{"compound": "RuFe3", "space_group": "Pm-3m", "method": "revPBE", "remark": "doubtful: it includes the strain energy of another functional's geometry", "enthalpy of mixing ΔH_mix with respect to pure Fm-3m ruthenium and Fm-3m iron [meV per atom]": 19.98}